{"formula": "Ga3AlP4", "sg": "I-42m", "case": "carriers: electrons", "xc": "PBEsol, with HSE06's band energies", "acoustic phonons' share of the electrons' resistance, to the nearest 5% [%]": 25, "electrons' density-of-states mass on HSE06's bands [mₑ]": 1.32}
{"formula": "BeAl2SiN4", "sg": "I-42m", "case": "carriers: electrons", "xc": "PBEsol, with HSE06's band energies", "acoustic phonons' share of the electrons' resistance, to the nearest 5% [%]": 15, "electrons' density-of-states mass on HSE06's bands [mₑ]": 0.37}